{"formula": "OH-terminated amorphous SiO₂ (4.1 OH nm⁻²)", "case": "reaction O-H* + MoO2Cl2 → O-MoO2Cl* + HCl at a full inhibitor layer of butyl(dimethylamino)dimethylsilane (bound by SiMe2(nBu)(NMe2) + H* → SiC6H15* + C2H7N; 2.1 per nm²), less one molecule per cell,, 1.45 nm² cell, gas at 10 Pa", "xc": "transition-state theory on rev-vdW-DF2//r²SCAN+rVV10", "remark": "not checked against measurements; one patch of a glass that a learned potential made; the slab has a lower form; with estimated vibrations", "log10(net TOF / s⁻¹) at 250 °C, without competing reactions": -2.3, "log10(net TOF / s⁻¹) at 400 °C, without competing reactions": -2.0, "log10(net TOF / s⁻¹) at 550 °C, without competing reactions": -1.7}
{"formula": "amorphous Si3N4 with 4.3 NH2 and 4.3 NH per nm², carrying the product of Ru(tmm)(CO)3 → Ru(tmm)(CO)2* + CO", "case": "reaction Ru(tmm)(CO)2* + H2 → Ru(tmm)(CO)2(H2) (which leaves the surface), 1.16 nm² cell, gas at 10 Pa", "xc": "transition-state theory on HSE06-D3(BJ)//r²SCAN+rVV10", "remark": "not checked against measurements; a higher saddle may lie on the way; its edge-sharing tetrahedra may be unusually reactive; one patch of a glass that a learned potential made; the slab has a lower form", "log10(net TOF / s⁻¹) at 150 °C, without competing reactions": -7.3, "log10(net TOF / s⁻¹) at 250 °C, without competing reactions": -5.0, "log10(net TOF / s⁻¹) at 350 °C, without competing reactions": -3.5, "log10(net TOF / s⁻¹) at 450 °C, without competing reactions": -2.3}
{"formula": "OH-terminated amorphous HfO₂ (6.7 OH nm⁻²)", "case": "reaction O-H* + HfCl4 → O-HfCl3* + HCl at a full inhibitor layer of butylamine (bound by BuNH2 + OH* → C4H10N* + H2O; 4.2 per nm²), less one molecule per cell,, 1.19 nm² cell, gas at 10 Pa", "xc": "transition-state theory on ωB97M-V//r²SCAN+rVV10", "remark": "not checked against measurements; an unconfirmed saddle; one patch of a glass that a learned potential made; the separated products may be too high; with estimated vibrations", "log10(net TOF / s⁻¹) at 150 °C, without competing reactions": -0.3, "log10(net TOF / s⁻¹) at 250 °C, without competing reactions": 2.2, "log10(net TOF / s⁻¹) at 350 °C, without competing reactions": 3.7}
{"formula": "bare W(110) surface", "case": "reaction Mo(cht)(CO)3 → Mo(cht)(CO)2* + CO* (Mo(cht)(CO)3 = tricarbonyl(cycloheptatriene)molybdenum), 1.13 nm² cell, gas at 10 Pa", "xc": "transition-state theory on rev-vdW-DF2//r²SCAN+rVV10", "remark": "this method missed its lab check on sticking probabilities; the adsorbed molecule has a nearly broken bond; the product can fall back, so it assumes a further step that takes 1 s; with estimated vibrations", "log10(net TOF / s⁻¹) at 150 °C, without competing reactions": 3.1, "log10(net TOF / s⁻¹) at 250 °C, without competing reactions": 2.4, "log10(net TOF / s⁻¹) at 350 °C, without competing reactions": 1.9, "log10(net TOF / s⁻¹) at 450 °C, without competing reactions": 1.5}
{"formula": "amorphous Al2O3 with 7.2 OH per nm²", "case": "reaction SnCl4 → SnCl3* + Cl*, 1.11 nm² cell, gas at 10 Pa", "xc": "transition-state theory on rev-vdW-DF2//r²SCAN+rVV10", "remark": "this method missed its lab check on sticking probabilities; one patch of a glass that a learned potential made; other bonds change too; the product can fall back, so it assumes a further step that takes 1 s; the slab has a lower form; with estimated vibrations", "log10(net TOF / s⁻¹) at 150 °C, without competing reactions": -5.8, "log10(net TOF / s⁻¹) at 250 °C, without competing reactions": -7.4, "log10(net TOF / s⁻¹) at 350 °C, without competing reactions": -8.7, "log10(net TOF / s⁻¹) at 450 °C, without competing reactions": -9.6}
{"formula": "bare Ru(0001)", "case": "reaction SiH3(NiPr2) → SiH2(NiPr2)* + H* (SiH3(NiPr2) = (diisopropylamino)silane) at a full inhibitor layer of butanethiol (bound by BuSH → C4H9S* + ½ H2; 5.7 per nm²), less one molecule per cell,, 1.57 nm² cell, gas at 10 Pa", "xc": "transition-state theory on optB88-vdW//r²SCAN+rVV10", "remark": "not checked against measurements; from a constrained structure, not a true saddle; other bonds change too; the top may be a constrained point on the way into the layer; with estimated vibrations", "log10(net TOF / s⁻¹) at 150 °C, without competing reactions": -4.1, "log10(net TOF / s⁻¹) at 250 °C, without competing reactions": -3.6, "log10(net TOF / s⁻¹) at 350 °C, without competing reactions": -3.3}